Simulation summary

| formula | functional | remark | result |
|---|---|---|---|
| GaN(000-1)–NiBi2 interface | DFT-r2SCAN | - | interface energy 1.46 J/m² |
| NdPt2(100)/SrZnF4(001) | r2SCAN+rVV10 | - | shortest distance across 2.27 Å; interface dipole 0.30 eV |
| In0.3125Ga0.6875P/In0.0625Al0.1875Ga0.75As on GaAs(001) | HSE06 + spin-orbit coupling | - | electron barrier from the first layer into the second -0.176 eV; hole barrier from the first layer into the second -0.328 eV; theoretical first layer's gap 1.960 eV; theoretical second layer's gap 1.456 eV |
| AlGaN2(100) [wurtzite (11-20)]/Ta2O5(100) | r2SCAN+rVV10 | - | work of separation 2.74 J/m²; shortest distance across 1.81 Å; interface dipole -1.21 eV |
| Fd-3m Si(110) on Pnma CaTiO3(001) | r2SCAN+rVV10 with HSE06 band edges | - | valence offset (film less substrate) 2.75 eV; conduction offset (film less substrate) -0.06 eV |
| ZnSnSb2(100)/GaSb(100), coincidence cell 2 | DFT-HSE06 | not checked against measurements | valence offset (film less substrate) 0.10 eV; conduction offset (film less substrate) -0.19 eV |
| film of Nb(110) on orthorhombic perovskite-structured CaTiO3(001) | r2SCAN+rVV10 with HSE06 band edges | - | electron barrier 0.01 eV |
| Fd-3m LaPt2(110) on R-3c LaAlO3(10-14) | r2SCAN+rVV10 | - | shortest distance across 2.27 Å; interface dipole -1.59 eV |
| Os(0001)/W2C(010) | r2SCAN+rVV10 | - | work of separation 5.72 J/m²; shortest distance across 2.11 Å; contact potential 0.80 eV |
| I4/mcm TiSb2(110) on P-421m BaS3(001) | r2SCAN+rVV10 | this method failed a lab check: work of separation | work of separation 1.94 J/m² |
| TiPtSn(110)/SiGe(110) | r2SCAN+rVV10 | - | work of separation 2.39 J/m²; shortest distance across 2.44 Å; interface dipole -0.70 eV |
| In0.6875Al0.1875Ga0.125P/In0.1875Al0.8125As0.4375P0.5625 on GaAs(001) | HSE06 + spin-orbit coupling | - | electron barrier from the first layer into the second -0.127 eV; hole barrier from the first layer into the second 0.171 eV; theoretical first layer's gap 1.962 eV; theoretical second layer's gap 2.006 eV |